Simulation summary

## (0001)-oriented TiMo4 surface (space group R-3m), t_film = 4.5 Å
DFT-PBEsol results
surface energy: 3.2 J/m²

## TiTa2NbC4 (space group P4mm), (110) surface, 6.6 Å film
DFT-PBEsol results
surface energy: 1.8 J/m²

## TaNbAu2 (space group Cmm2), (010) surface, 4.2 Å film
MS-B86bl results
remark: doubtful: it includes the strain energy of another functional's geometry
surface energy: 1.7 J/m²

## (10-10)-oriented Y3Pt2AgIn3 surface (space group P-62m), t_film = 20.0 Å
DFT (r2SCAN) results
surface energy: 1.4 J/m²

## (11-20)-oriented NbAu2Ag surface (space group R3m), t_film = 8.7 Å
DFT (r2SCAN) results
surface energy: 1.3 J/m²

## (100)-oriented NpAsS surface (space group P4/nmm), t_film = 3.8 Å
PBEsol+D3(BJ) results
remark: doubtful: it includes the strain energy of another functional's geometry
surface energy: 1.7 J/m²

## (100)-oriented MgCd2SSe2 surface (space group Cmc2_1), t_film = 12.6 Å
hybrid DFT (HSE06) results
surface energy: 0.3 J/m²

## (100)-oriented BaMgCu surface (space group P4/nmm), t_film = 8.7 Å
DFT (r2SCAN) results
surface energy: 0.6 J/m²

## (100)-oriented SrAuP surface (space group Immm), t_film = 4.3 Å
DFT (r2SCAN) results
surface energy: 0.8 J/m²

## (11-20)-oriented CaZnAsH surface (space group R-3m), t_film = 8.2 Å
HISS results
remark: doubtful: it includes the strain energy of another functional's geometry
surface energy: 0.7 J/m²

## ZrPd5Ag2 (space group I4/mmm), (100) surface, 10.1 Å film
PET-MAD-S 1.6 (machine-learned potential) results
surface energy: 1.7 J/m²

## RhNi5Cu6 (space group P2/m), (001) surface, 18.4 Å film
SevenNet-l3i5 (machine-learned potential) results
surface energy: 1.6 J/m²

## (110)-oriented MgTiZn2 surface (space group Fm-3m), t_film = 8.9 Å
HSE12 results
remark: doubtful: it includes the strain energy of another functional's geometry
surface energy: 1.3 J/m²

## (10-10)-oriented PtAu surface (space group P6_3/mmc), t_film = 14.5 Å
r2SCAN+SOC results
surface energy: 1.2 J/m²

## (110)-oriented MoRu2Ni2 surface (space group I4mm), t_film = 5.5 Å
HISS results
remark: doubtful: it includes the strain energy of another functional's geometry
surface energy: 2.7 J/m²

## (110)-oriented HfZr4Zn surface (space group P4/mmm), t_film = 4.4 Å
optB88-vdW results
remark: doubtful: it includes the strain energy of another functional's geometry
surface energy: 1.5 J/m²

## GeSiC (space group Cm), (010) surface, 9.9 Å film
hybrid DFT (HSE06) results
remark: doubtful: it includes the strain energy of another functional's geometry
surface energy: 1.2 J/m²

## (100)-oriented CaZrIr2Al surface (space group I-4m2), t_film = 8.4 Å
r2SCAN+SOC results
remark: doubtful: it includes the strain energy of another functional's geometry
surface energy: 1.5 J/m²

## (101)-oriented RuRh4Al5 surface (space group P4/mmm), t_film = 8.7 Å
PET-OMAD-S (machine-learned potential) results
surface energy: 2.8 J/m²

## (10-10)-oriented Y2RuFe3 surface (space group P6_3/mmc), t_film = 13.1 Å
DFT (r2SCAN) results
remark: doubtful
surface energy: 1.4 J/m²

## (110)-oriented FePdNi4 surface (space group C2/m), t_film = 12.8 Å
HSEsol results
remark: doubtful: it includes the strain energy of another functional's geometry
surface energy: 2.0 J/m²

## GdCd3 (space group P63/mmc), (0001) surface, 7.4 Å film
DFT-PBEsol results
surface energy: 0.9 J/m²

## (100)-oriented Pt5NiGeSi2 surface (space group I-4m2), t_film = 5.8 Å
vdW-DF2 results
remark: doubtful: it includes the strain energy of another functional's geometry
surface energy: 1.0 J/m²

## (010)-oriented Pb3SeTe2 surface (space group C2/c), t_film = 13.4 Å
hybrid DFT (HSE06) results
remark: doubtful: it includes the strain energy of another functional's geometry
surface energy: 0.2 J/m²

## (10-10)-oriented IrGa2 surface (space group P-62m), t_film = 18.4 Å
GAM results
remark: doubtful: it includes the strain energy of another functional's geometry
surface energy: 1.5 J/m²

## (010)-oriented PuCoC2 surface (space group Amm2), t_film = 4.5 Å
r2SCAN+SOC results
remark: doubtful: it includes the strain energy of another functional's geometry
surface energy: 2.3 J/m²

## WTi2SiC4 (space group P3m1), (11-20) surface, 4.8 Å film
r2SCAN+rVV10+SOC results
remark: doubtful: it includes the strain energy of another functional's geometry
surface energy: 2.2 J/m²

## (311)-oriented Mn3Pt surface (space group Pm-3m), t_film = 4.3 Å
MACE-MPA-0 (machine-learned potential) results
surface energy: 2.0 J/m²

## (110)-oriented Mg2ZrRh surface (space group P4mm), t_film = 9.2 Å
rMS-RPBEl results
remark: doubtful: it includes the strain energy of another functional's geometry
surface energy: 1.2 J/m²

## (010)-oriented Sr3SSe2 surface (space group Immm), t_film = 9.2 Å
DFT-PBEsol results
surface energy: 0.4 J/m²

## (100)-oriented B19 TiPd surface, t_film = 13.6 Å
DFT (r2SCAN) results
surface energy: 1.9 J/m²

## (100)-oriented TiPd7 surface (space group I4/mmm), t_film = 3.9 Å
PET-OMAD-S (machine-learned potential) results
surface energy: 1.8 J/m²